First-principles data

DFT (r2SCAN) predicts that CrB-type ScSi (at 600 K) has a phonon frequency at which cumulative κ_lat reaches 50% of the total of 136 1/cm and a phonon frequency at which cumulative κ_lat reaches 90% of the total of 220 1/cm. r2SCAN+U predicts that CaTi2O4-type Cr₂MgO₄ (at 600 K) has a phonon frequency at which cumulative κ_lat reaches 50% of the total of 113 1/cm and a phonon frequency at which cumulative κ_lat reaches 90% of the total of 329 1/cm.